Q: What does r2SCAN+rVV10 give for orthorhombic Au<sub>2</sub>S<sub>3</sub>Si (C222)?
A: The density is 6.03 g/cm³, the formation energy with respect to competing phases is 80 meV atom⁻¹ and the E<sub>coh</sub> is 3.94 eV/atom.

Task: estimate the r2SCAN+rVV10 result for rhombohedral mercury cadmium telluride (HgCd<sub>6</sub>Te<sub>7</sub>) (R3).
Answer: density 6.06 g/cm³, formation energy with respect to competing phases 2 meV atom⁻¹ and E<sub>coh</sub> 2.34 eV/atom

Task: estimate the DFT (r2SCAN) result for Lu2Cr3O12 (Fddd).
Answer: density 5.11 g/cm³, formation energy with respect to competing phases 15 meV atom⁻¹ and E<sub>coh</sub> 5.57 eV/atom

Q: What does DFT (PBEsol) give for tetragonal AsBa<sub>2</sub>La<sub>3</sub>S<sub>2</sub>Se<sub>2</sub> (I4/mmm)?
A: The density is 5.67 g/cm³, the formation energy with respect to competing phases is 58 meV atom⁻¹ and the N(E<sub>F</sub>) is 0.35 per eV per atom.

Task: estimate the DFT (r2SCAN) result for orthorhombic TaNb<sub>4</sub>Pb intermetallic (Pmmn).
Answer: density 10.12 g/cm³, E<sub>coh</sub> 5.93 eV/atom and N(E<sub>F</sub>) 1.036 per eV per atom

Q: What does DFT (r2SCAN) give for monoclinic Cu<sub>8</sub>GdMg<sub>2</sub>NaSe<sub>12</sub>Si<sub>4</sub>Te<sub>4</sub> (Pm)?
A: The density is 5.09 g/cm³, the formation energy with respect to competing phases is 75 meV atom⁻¹ and the E<sub>coh</sub> is 3.64 eV/atom.

Task: estimate the r2SCAN+rVV10 result for α-NaFeO2-type BiKS<sub>2</sub>.
Answer: density 4.84 g/cm³, formation energy with respect to competing phases -74 meV atom⁻¹ and E<sub>coh</sub> 3.36 eV/atom

Task: estimate the DFT (r2SCAN) result for Lu12AlZr10O38(PO4) (Cm).
Answer: density 6.18 g/cm³ and E<sub>coh</sub> 7.17 eV/atom

Task: estimate the DFT (r2SCAN) result for Co5GeB2 (I4/mcm).
Answer: density 8.38 g/cm³, formation energy with respect to competing phases 42 meV atom⁻¹, E<sub>coh</sub> 5.11 eV/atom and N(E<sub>F</sub>) 0.32 per eV per atom

Q: What does DFT (r2SCAN) give for cubic titanium silicide (TiSi<sub>31</sub>) (I-43m)?
A: The density is 2.33 g/cm³, the formation energy with respect to competing phases is 117 meV atom⁻¹ and the E<sub>coh</sub> is 4.60 eV/atom.

Task: estimate the r2SCAN+rVV10 result for rhombohedral O<sub>4</sub>TeTl (R-3m).
Answer: density 7.28 g/cm³, formation energy with respect to competing phases 96 meV atom⁻¹, E<sub>coh</sub> 3.66 eV/atom and N(E<sub>F</sub>) 0.24 per eV per atom

Q: What does DFT (r2SCAN) give for cubic osmium mercury antimonide (Os<sub>4</sub>HgSb<sub>12</sub>) (Im-3)?
A: The density is 9.66 g/cm³, the formation energy with respect to competing phases is 72 meV atom⁻¹, the E<sub>coh</sub> is 3.67 eV/atom and the N(E<sub>F</sub>) is 1.02 per eV per atom.